First-principles data

With r²SCAN, we obtain for the (100) surface plane of Mg7Zn2Al2 intermetallic [C2/m] (10.6-Å-thick slab) a work function of 3.77 eV.

With GGA-PBEsol, we obtain for the (11-20) surface plane of RuRh2 intermetallic [P-3m1] (6.7-Å-thick slab) a work function of 4.54 eV.